DFT results

| crystal | symmetry | theory | result |
|---|---|---|---|
| HfTi2Fe6Si3 | Immm | r²SCAN+rVV10 | density 8.27 g/cm³; energy above competing phases 69 meV/atom; cohesive energy 5.52 eV/atom |
| hexagonal Sm2Ni2I | P6_3/mmc | DFT (r2SCAN) | density 7.47 g/cm³; energy above competing phases 12 meV/atom; states at Fermi level 0.85 per eV per atom |
| Ra2Ba2O(O2)3 | P4/nmm | r²SCAN+rVV10 | density 7.01 g/cm³; energy above competing phases 11 meV/atom; cohesive energy 4.73 eV/atom |
| Ti2Te3 | R-3 | r²SCAN+rVV10 | density 6.32 g/cm³; energy above competing phases 4 meV/atom; cohesive energy 4.33 eV/atom; states at Fermi level 0.49 per eV per atom |